We ran rev-vdW-DF2 on thorium triselenide (P2$_{1}$/m) and found that its formation enthalpy is -1.36 eV/atom. We ran r2SCAN meta-GGA on MgBeF4 (Cmcm) and found that its formation enthalpy is -3.62 eV/atom. In experiments on ZnO (zincite, P63mc), the formation enthalpy is -348.3 kJ/mol (298 K). We ran r2SCAN meta-GGA on ZnO (F-43m) and found that its formation enthalpy is -1.63 eV/atom. When Cs$_{2}$AlBS$_{4}$ (P$\bar{1}$) is calculated with r2SCAN+rVV10, the formation enthalpy is -1.26 eV/atom. When ZrBr2Cl2 (Cmmm) is calculated with r2SCAN+rVV10, the formation enthalpy is -1.81 eV/atom. We ran r2SCAN meta-GGA on La3Ru (I-42m) and found that its formation enthalpy is -0.16 eV/atom. When TiB$_{12}$ (Fm$\bar{3}$m) is calculated with r2SCAN meta-GGA, the formation enthalpy is -0.10 eV/atom. When LiSrIn$_{4}$ (Cmcm) is calculated with r2SCAN meta-GGA, the formation enthalpy is -0.40 eV/atom. When MgPt$_{2}$Be (P4/mmm) is calculated with r2SCAN meta-GGA, the formation enthalpy is -0.84 eV/atom. When Na$_{2}$SnSb$_{2}$ (I$\bar{4}$2d) is calculated with r2SCAN+rVV10, the formation enthalpy is -0.32 eV/atom. We ran r2SCAN+rVV10 on BaGaPbH (P3m1) and found that its formation enthalpy is -0.57 eV/atom. As measured, Nb2O5 (phase not stated) has a formation enthalpy of -462.96 kcal/mol (298 K). When diniobium pentoxide (P2$_{1}$) (no spin) is calculated with r2SCAN meta-GGA, the formation enthalpy is -2.85 eV/atom. We ran r2SCAN meta-GGA on Cd$_{5}$Ti$_{7}$SnO$_{20}$ (P1) and found that its formation enthalpy is -2.53 eV/atom. We ran DFT (PBEsol) on MgIr4 (I4/m) and found that its formation enthalpy is -0.10 eV/atom. When MoNiP8 (P-31c) is calculated with DFT (PBEsol), the formation enthalpy is -0.40 eV/atom. We ran r2SCAN meta-GGA on Li$_{12}$In$_{4}$AsP$_{7}$ (C2) and found that its formation enthalpy is -0.72 eV/atom. When CaYAu$_{2}$ (Fm$\bar{3}$m) is calculated with DFT (PBE), the formation enthalpy is -0.83 eV/atom. We ran DFT (PBEsol) on LiLaPd2 (Fm-3m) and found that its formation enthalpy is -0.49 eV/atom. We ran r2SCAN meta-GGA on PdAg$_{2}$Cd (P4/mmm) and found that its formation enthalpy is -0.21 eV/atom. When CaIr$_{3}$B$_{2}$ (P6/mmm) is calculated with r2SCAN meta-GGA, the formation enthalpy is -0.65 eV/atom. We ran r2SCAN meta-GGA on B32 LiZn and found that its formation enthalpy is -0.21 eV/atom. We ran r2SCAN+rVV10 on Sc(SCN)Cl$_{2}$ (Pmc2$_{1}$) and found that its formation enthalpy is -1.30 eV/atom. When HfTaCN (P4/mmm) is calculated with r2SCAN meta-GGA, the formation enthalpy is -1.24 eV/atom. We ran r2SCAN meta-GGA on NbCuP$_{2}$ (I$\bar{4}$2d) and found that its formation enthalpy is -0.15 eV/atom.